Calculated properties

Formula  Symmetry  Case  Method  Result
Al9IrBa (10-10) surface  P63/mmc  terminated by half a layer of Ba over Al  DFT (r2SCAN)  half the trace of the surface stress tensor (tensile positive) 0.4 N/m
ScZnAgF6 (10-12) surface  P-31c  terminated by 2 F over 2 F and ZnSc  DFT (r2SCAN)  E − E_VBM of occupied surface states 0.23 eV; half the trace of the surface stress tensor (tensile positive) 0.4 N/m
Cu(OH)F (copper hydroxide fluoride)  P21/c  (010) surface plane, terminated by OH over CuF, from the bulk band edges  r²SCAN+rVV10  VBM depth below vacuum 6.42 eV
Mg2V2O7  P-1  F on O's site, site 2i at 0.13 0.46 0.79  r²SCAN with HSE06 band edges  0–0 transition energy for hole capture starting from charge state 0 2.78 eV; relaxation energy for hole capture in charge state 0 1.02 eV; ⟨ħω⟩ (h⁺ capture, initial q = 0) 77 meV; S (Huang–Rhys, lower bound) for h⁺ capture at q = 0 13.2; classical hole capture barrier from the configuration coordinate diagram (initial charge 0) 0.76 eV; free-to-bound emission peak (radiative hole capture, initial q = 0) 1.76 eV